[CCSD(T)//ωB97X-D3(BJ)] ion-pair production in the gas phase (e + ReOF₅ → ReF₅⁺ + O⁻ + e) (remark: not checked against measurements; some of this molecule's thresholds have a large triples correction): thermochemical threshold E_th(0 K) = 14.07 eV
[CCSD(T)//ωB97X-D3(BJ)] electron-impact ion-pair formation from gas-phase Te(CF₃)₂ producing Te(CF₃)⁻ and CF₃⁺ (remark: not checked against measurements): thermochemical threshold E_th(0 K) = 8.55 eV
[ωB97M-V//ωB97X-D3(BJ)] gas-phase dissociative electron attachment e⁻ + MgCpCl → MgCl⁻ + Cp (remark: not checked against measurements): thermochemical threshold E_th(0 K) = 2.01 eV
[CCSD(T)//ωB97X-D3(BJ)] gas-phase dissociative electron attachment e⁻ + Nb(NtBu)Br → NbBr⁻ + NtBu (remark: not checked against measurements; some of this molecule's thresholds have a large triples correction; a ground state's spin is unsure): thermochemical threshold E_th(0 K) = 4.59 eV
[r2SCAN-D4//ωB97X-D3(BJ)] gas-phase dissociative electron attachment e⁻ + VH(NHMe)3 → V(NHMe)3 + H⁻ (remark: not checked against measurements): thermochemical threshold E_th(0 K) = 1.89 eV
[PBE0-D3(BJ)//ωB97X-D3(BJ)] dissociative electron attachment to gas-phase Co(CF₃)(CO)₃ forming CF₃⁻ and Co(CO)₃ (remark: not checked against measurements; the double hybrid and the other functionals disagree; a ground state's spin is unsure): thermochemical threshold E_th(0 K) = 0.30 eV
[ωB97M-V//ωB97X-D3(BJ)] gas-phase ion-pair formation e⁻ + AsH2(hmds) → AsH2⁻ + hmds⁺ (rearranged) + e⁻, hmds: bis(trimethylsilyl)amido (remark: not checked against measurements): thermochemical threshold E_th(0 K) = 7.28 eV
[PBE0-D3(BJ)//ωB97X-D3(BJ)] the gas-phase dissociative ionization e⁻ + PdCpH → PdH⁺ + Cp + 2 e⁻ (remark: not checked against measurements): thermochemical threshold E_th(0 K) = 10.68 eV